compound; system; functional; remark; C 1s binding energy (referenced to the vacuum level of the adsorbate-free surface, calibrated to one measured line) [eV]
low-cristobalite SiO2 (101) facet terminated by single silanols at 4.9/nm²; "C atom (in a molecule with no bond to the surface; bonded to 3 H and Si; one of 2 alike) of intact adsorbed SiMe2(NMe2)2, adsorbed at a surface density of 0.61 × 10¹⁴ per cm²"; r2SCAN ΔSCF on r2SCAN+rVV10 geometries; its lab check passed, but had no case like this; 290.03